Within r²SCAN, HoRuSi (Pnma) is found to have an imaginary dielectric function ε_2 (interband only) at 3 eV of 15 and an imaginary dielectric function ε_2 (interband only) at 5 eV of 8.5.
Within r2SCAN+rVV10, C10H18O10Sr (P-1) is found to have a volume of 8.9 A^3/atom.
Within r²SCAN, Mg16PdAl12 (R3m) is found to have a nearest-neighbour Mg–Pd distance of 2.61 Å, a first-neighbor distance r(Al–Al) of 2.65 Å, a nearest-neighbour Mg–Al distance of 2.86 Å and a first-neighbor distance r(Mg–Mg) of 2.96 Å.
Bi2MgAlO6 (P21/c) was studied in HSE06, where its calculated band gap in one spin channel equals 4.31 eV.
LiFePtO4 (Imma) was studied in r2SCAN + SOC, where its MAE per unit volume equals 1.51 MJ/m³ and its magneto-crystalline anisotropy energy E_MCA equals 0.73 meV per magnetic atom.
Rh2AgB (R3m) was studied in r²SCAN, where its ε_1 at 633 nm equals -6.5 and its imaginary permittivity ε″ at 633 nm equals 14.
Within r²SCAN, Fe2Rh4ZnAl (P4/mmm) is found to have a rhodium electric field gradient (V_zz) of -1.05 ×10²¹ V/m², a Rh quadrupolar asymmetry parameter η_Q of 0.94, a zinc electric field gradient (V_zz) of 0.13 ×10²¹ V/m², a Zn quadrupolar asymmetry parameter η_Q of 0.00, a Zn quadrupolar coupling constant C_Q (absolute value) of 0.380 MHz and a highest Zn NQR frequency of 0.114 MHz.
Within r²SCAN, Ca3ZnGa (Cmcm) is found to have a wavelength of the reflectance dip of 450 nm and a reflectance R(λ_dip) of 48 %.
LaYAl2 (Fm-3m) was studied in r²SCAN, where its L* value equals 82, its redness (a*) equals 3, its yellowness (b*) equals -1 and its C* equals 3.
BaCu5As3 (Cmcm) was studied in r²SCAN, where its volume-normalised absorption cross-section of a small spherical particle in water over 400–700 nm equals 12 μm²/μm³ and its volume-normalised absorption cross-section of a small spherical particle in water over 700–1350 nm equals 10 μm²/μm³.
Within r2SCAN+rVV10, C7H13IO5 (C2) is found to have an electron band mass of 17.00 m_e.
Within r²SCAN, Ba2Zn5Si3 (P4mm) is found to have a worst-axis resistivity scaling figure of merit ρ_0 × λ of 59.1 ×10⁻¹⁶ Ω m².